Calculated properties

compound  space group  theory  longitudinal sound speed in the polycrystalline material [km s⁻¹]  polycrystalline shear wave velocity [km s⁻¹]  elastic-constant Debye temperature T_D [K]
AlB₃PSbAs₂  #8  PET-MAD-S 1.6 (machine-learned potential)  6.618  4.003  518.2